Compound & Case & Theory & Remark & E_ord (MLIP-CE, scaled to DFT) [meV/atom] \\
\hline
quaternary Heusler MnFeCoSi & pair: Fe Mn & PET-OMATPES, in a cluster expansion on structures that the potential relaxed and DFT didn't & not scaled to DFT & 16 \\